DFT results

[optB88-vdW] Al1 Au5 [P4/mmm, tetragonal]: volume = 17.7 Å³/atom
[HSE] As1 Hf6 P2 [P-62m, hexagonal]: volume = 18.3 Å³/atom